DFT results

InGaZnO4 (amorphous, quench rate = 3 K/ps), In atom (bonded to 6 O; 3.90 Å from the defect) at an O vacancy holding one H (charge +1; as H on metal; the missing O was bonded to 1 In, 1 Ga and 2 Zn; nearest metals Zn at 1.7 Å, Zn at 1.8 Å, Ga at 2.1 Å, In at 3.0 Å and Zn at 3.2 Å) by LAK on r2SCAN geometries (remark: such values missed their lab check, which had only other elements; a learned potential made the glass; includes a lasting rearrangement of the glass) => ¹¹⁵In C_Q -213 MHz
4L MoS2 (AbA BaB AcA CaC), stacking sequence read from the bottom up, capital letters denote anions by r2SCAN+rVV10 (remark: not checked against measurements) => computed band gap Eg 1.13 eV
HfO2(-111) (monoclinic, hydroxylated, 2.3 terminal OH nm⁻² + 2.3 bridging OH nm⁻²), Hf atom (in C8H21HfN2O; bonded to 2 N and O, and to 2 O of the surface) of the adsorbed product of the step O-Hf(NEt2)3* + H2O → O-Hf(NEt2)2(OH)* + HNEt2 (earlier: Hf(NEt2)4 binds at O-H and loses NEt2 as HNEt2), at a coverage of 0.76/nm² by PBEsol ΔSCF on r2SCAN+rVV10 geometries (remark: its lab check passed, but had no case like this; the product may have lower forms; less sure for a transition metal in a compound) => Hf 4f7/2 binding energy shift relative to the substrate peak -0.40 eV
otherwise H-passivated Si(110) surface, reaction BCl3(g) → BCl2* + Cl* (dissociative adsorption) at two top atoms that surface each other across a trough (bare Si and bare Si), periodic surface cell, 1.25 nm² by r2SCAN+rVV10 (remark: not checked against measurements) => ΔE_rxn from the separated reactants to the product -2.32 eV
one N atom replacing one O atom in amorphous In-Ga oxide (In:Ga atomic ratio 2:1), O site, pre-defect bonds 1.87/1.89 Å to Ga and 2.41/2.47 Å to In, EF = EC, vs. ½N2 and ½O2 by HSE06 (remark: a learned potential made the glass; not checked against measurements, and a related check on crystals missed; one site in one model) => E^f (q = +1) 5.76 eV, E^f (q = -1) 3.17 eV
4H-SiC, point defect Cr_Si, Si_k site, net magnetic moment 2 μB when the charge is 0 and 3 μB when it is -1 by HSE06 (remark: such values missed their lab check) => spectral width of the emission at T = 0 K (h⁺ capture, initial q = -1) 0.41 eV
MoP (P-6m2), suspended (0001)-oriented film, 0.8 nm in thickness,, 5-atomic-layer slab, Mo termination on both surfaces, ordered O overlayer adsorbed on the upper one at a coverage of 5.5 atoms/nm², 300 K, current ∥ [1-100] by PBEsol + non-self-consistent spin-orbit coupling on rescaled r2SCAN geometries (remark: not checked against measurements; for the clean film: functionals differ widely on its moments) => ballistic conductance normalised by that of the bare film for the same transport direction 0.648
bare a-Al2O3, reaction AlCl3(PMe3)2* + 3 H* (on O) → Al vacancy holding 3 H + AlCl3(PMe3)2(g) at a top Al atom (originally bonded to 3 O), 1.11 nm^2 surface supercell by HSE06-D3(BJ)//r2SCAN+rVV10 (remark: not checked against measurements; a state may be metastable; one patch of a glass that a learned potential made) => ΔE_des of the etch product 1.87 eV
Mg-substituted polar orthorhombic HfO2 with Mg on 6.25% of cation sites and 3.12% of the O sites vacant to compensate it, no applied stress, one SQS realization with cell contents Hf30Mg2O62 by HSE06 (remark: not checked against measurements) => average high-frequency dielectric constant ε∞ 4.29
Fe_4 cluster adsorbed on Ru(0001), unreacted adsorbed state by RPBE (remark: the same calculation in r2SCAN+rVV10 missed its lab check; a larger cell may hold a lower, longer shape; its magnetic state differs between methods) => energy of the heaped or upright form less the flat-lying form 1.08 eV
HfMo2 (Fd-3m), averaged over orientations, single crystal with fully diffuse surfaces by RPBE + a Boltzmann size-effect model (remark: not checked against measurements; its bulk resistivity comes from a calculation that missed its lab check) => electrical resistivity at T = 295 K for a square cross-section interconnect line with 5 nm width 36.7 μΩ cm, electrical resistivity at T = 295 K for a square cross-section interconnect line with 10 nm width 24.6 μΩ cm, electrical resistivity at T = 295 K for a square cross-section interconnect line with 20 nm width 18.4 μΩ cm, electrical resistivity at T = 295 K for a square cross-section interconnect line with 50 nm width 14.9 μΩ cm
C (Fd-3m), interstitial N, charge 0, spin 1/2, about C2v symmetry, nucleus: C with 4 C at 1.52 to 1.55 Å, 2.47 Å from the atom with the most spin, mean of 2 alike by r2SCAN on HSE06 geometries => integrated spin magnetization in the atom's Voronoi volume 0.002 electrons